an S vacancy near the interface of amorphous HfO2 on monolayer WS2, 1.5 Å into the monolayer WS2 from interface 1, at a site bonded to 3 W; r2SCAN+rVV10 (remark: one site in one model; shallow levels aren't counted); stable charge with the Fermi level at the VBM of monolayer WS2: 0.00 e; stable charge with the Fermi level at the CBM of monolayer WS2: -1 e